Simulation summary

| crystal | system | theory | remark | diffusion barrier of the Ru interstitial or interstitialcy along [$\bar{1}$11] [eV] | diffusion barrier of the Ru interstitial or interstitialcy along [1$\bar{1}$2] [eV] |
|---|---|---|---|---|---|
| Ru diffusion along the coincidence interface of Mo(110) with Ti-terminated TiN(111) | matched at 14:13 surface cells, rotated by 0.8°, TiN strained by 0.2% and -2.7% | r²SCAN | this method missed its lab check; an idealized interface; may depend on the cell's width | 1.39 | 1.39 |